Formula & Symmetry & Functional & Result \\
\hline
intermetallic WNi4Cu & #12 & DFT-r2SCAN & Bader volume averaged over W sites 13.7 Å³; Bader volume averaged over Ni sites 11.0 Å³; Bader volume averaged over Cu sites 10.7 Å³ \\
Ba2PdTiO6 & Fm-3m & DFT-r2SCAN & Bader volume averaged over Ba sites 20.2 Å³; Bader volume averaged over Pd sites 10.7 Å³; Bader volume averaged over Ti sites 7.0 Å³; Bader volume averaged over O sites 11.7 Å³ \\
intermetallic Ti4MnCo & #123 & DFT-r2SCAN & Bader volume averaged over Ti sites 13.6 Å³; Bader volume averaged over Mn sites 19.3 Å³; Bader volume averaged over Co sites 17.8 Å³ \\
C13H14AgClN2O4S2 & #2 & r2SCAN+rVV10 & Bader volume averaged over Ag sites 21.6 Å³; Bader volume averaged over C sites 9.9 Å³; Bader volume averaged over O sites 17.1 Å³; Bader volume averaged over N sites 12.7 Å³; Bader volume averaged over H sites 6.0 Å³; Bader volume averaged over S sites 23.7 Å³ \\
Hg·NH3 & #39 & r2SCAN+rVV10 & Bader volume averaged over Hg sites 29.8 Å³; Bader volume averaged over N sites 16.8 Å³; Bader volume averaged over H sites 3.5 Å³ \\
yttrium zirconium nitride (Y2Zr2N3) & #12 & DFT-r2SCAN & Bader volume averaged over Y sites 14.4 Å³; Bader volume averaged over Zr sites 18.2 Å³; Bader volume averaged over N sites 14.4 Å³ \\
intermetallic Y2MgZn4Ga3 & #115 & DFT-r2SCAN & Bader volume averaged over Y sites 17.1 Å³; Bader volume averaged over Mg sites 6.4 Å³; Bader volume averaged over Zn sites 20.0 Å³; Bader volume averaged over Ga sites 21.5 Å³ \\
C12H14O16Zn3 (zinc citrate dihydrate) & #2 & r2SCAN+rVV10 & Bader volume averaged over Zn sites 10.0 Å³; Bader volume averaged over H sites 4.1 Å³; Bader volume averaged over C sites 6.1 Å³; Bader volume averaged over O sites 15.7 Å³ \\
intermetallic La5Sn4 & #12 & DFT-r2SCAN & Bader volume averaged over La sites 27.7 Å³; Bader volume averaged over Sn sites 39.6 Å³ \\
barium molybdenum arsenide (BaMo3As3) & #176 & DFT-r2SCAN & Bader volume averaged over Ba sites 27.4 Å³; Bader volume averaged over Mo sites 15.2 Å³; Bader volume averaged over As sites 29.3 Å³ \\
strontium yttrium gold silicide (SrYAuSi3) & #69 & DFT-r2SCAN & Bader volume averaged over Sr sites 17.9 Å³; Bader volume averaged over Y sites 16.9 Å³; Bader volume averaged over Au sites 29.0 Å³; Bader volume averaged over Si sites 21.9 Å³ \\
LaAsS & Pnma & DFT-r2SCAN & Bader volume averaged over La sites 20.5 Å³; Bader volume averaged over As sites 24.9 Å³; Bader volume averaged over S sites 26.7 Å³ \\
Ti7TaC8 & Fm-3m & DFT-r2SCAN & Bader volume averaged over Ti sites 7.8 Å³; Bader volume averaged over Ta sites 10.4 Å³; Bader volume averaged over C sites 12.4 Å³ \\
intermetallic La5Mg4Sn & #123 & DFT-r2SCAN & Bader volume averaged over La sites 31.1 Å³; Bader volume averaged over Mg sites 30.2 Å³; Bader volume averaged over Sn sites 39.0 Å³ \\
Rb4HgBr6 & R-3c & r2SCAN+rVV10 & Bader volume averaged over Rb sites 28.4 Å³; Bader volume averaged over Hg sites 21.1 Å³; Bader volume averaged over Br sites 40.8 Å³ \\
lanthanum iridium gold nitride (La8Ir3Au3N) & #166 & DFT-r2SCAN & Bader volume averaged over La sites 24.7 Å³; Bader volume averaged over Ir sites 34.5 Å³; Bader volume averaged over Au sites 37.9 Å³; Bader volume averaged over N sites 17.6 Å³ \\
Sr2DyCu2GaO7 & #46 & r2SCAN+U & Bader volume averaged over Sr sites 16.4 Å³; Bader volume averaged over Dy sites 12.7 Å³; Bader volume averaged over Cu sites 9.6 Å³; Bader volume averaged over Ga sites 9.6 Å³; Bader volume averaged over O sites 13.4 Å³ \\
Zr3Fe4Ge2Si2 & #71 & DFT-r2SCAN & Bader volume averaged over Zr sites 14.0 Å³; Bader volume averaged over Fe sites 13.1 Å³; Bader volume averaged over Ge sites 20.4 Å³; Bader volume averaged over Si sites 15.8 Å³ \\
BiInSe & Pnma & r2SCAN+rVV10 & Bader volume averaged over Bi sites 36.0 Å³; Bader volume averaged over In sites 23.1 Å³; Bader volume averaged over Se sites 32.8 Å³ \\
CuGa3As2Se2 & #115 & DFT-r2SCAN & Bader volume averaged over Cu sites 15.2 Å³; Bader volume averaged over Ga sites 16.1 Å³; Bader volume averaged over As sites 28.5 Å³; Bader volume averaged over Se sites 28.9 Å³ \\
C7H8MnN4O3 & #2 & r2SCAN+rVV10 & Bader volume averaged over Mn sites 10.1 Å³; Bader volume averaged over C sites 9.3 Å³; Bader volume averaged over O sites 15.8 Å³; Bader volume averaged over N sites 13.2 Å³; Bader volume averaged over H sites 4.4 Å³ \\
nickel manganese telluride (NiMn2Te4) & #227 & DFT-r2SCAN & Bader volume averaged over Ni sites 16.2 Å³; Bader volume averaged over Mn sites 12.8 Å³; Bader volume averaged over Te sites 33.4 Å³ \\
Sc8Fe2Rh & C2/m & DFT-r2SCAN & Bader volume averaged over Sc sites 14.8 Å³; Bader volume averaged over Fe sites 34.1 Å³; Bader volume averaged over Rh sites 39.0 Å³ \\
SrAg2BSe4 & #23 & DFT-r2SCAN & Bader volume averaged over Ag sites 20.7 Å³; Bader volume averaged over Sr sites 19.3 Å³; Bader volume averaged over B sites 6.6 Å³; Bader volume averaged over Se sites 28.0 Å³ \\
La6RuIr2Pd & R3 & DFT-r2SCAN & Bader volume averaged over La sites 28.0 Å³; Bader volume averaged over Ru sites 31.6 Å³; Bader volume averaged over Ir sites 34.2 Å³; Bader volume averaged over Pd sites 32.3 Å³ \\
C6H5IO & P212121 & r2SCAN+rVV10 & Bader volume averaged over C sites 10.9 Å³; Bader volume averaged over H sites 5.7 Å³; Bader volume averaged over O sites 15.6 Å³; Bader volume averaged over I sites 46.8 Å³ \\
potassium cadmium bromide (K3CdBr5) & #140 & r2SCAN+rVV10 & Bader volume averaged over K sites 22.1 Å³; Bader volume averaged over Cd sites 20.1 Å³; Bader volume averaged over Br sites 40.9 Å³ \\
intermetallic RhInGa & #62 & DFT-r2SCAN & Bader volume averaged over Rh sites 19.3 Å³; Bader volume averaged over In sites 17.3 Å³; Bader volume averaged over Ga sites 14.0 Å³ \\
intermetallic Hf3Zn7Al2 & #166 & DFT-r2SCAN & Bader volume averaged over Hf sites 17.1 Å³; Bader volume averaged over Zn sites 16.1 Å³; Bader volume averaged over Al sites 12.8 Å³ \\
calcium titanium tantalum nitride (Ca2TiTaN4) & #10 & DFT-r2SCAN & Bader volume averaged over Ca sites 11.1 Å³; Bader volume averaged over Ti sites 8.0 Å³; Bader volume averaged over Ta sites 10.3 Å³; Bader volume averaged over N sites 13.4 Å³ \\
Sc4SnGeC2 & #187 & DFT-r2SCAN & Bader volume averaged over Sc sites 10.7 Å³; Bader volume averaged over Sn sites 32.8 Å³; Bader volume averaged over Ge sites 28.5 Å³; Bader volume averaged over C sites 17.8 Å³ \\
magnesium gold antimonide (MgAu2Sb) & #123 & DFT-r2SCAN & Bader volume averaged over Mg sites 6.0 Å³; Bader volume averaged over Au sites 25.0 Å³; Bader volume averaged over Sb sites 23.8 Å³ \\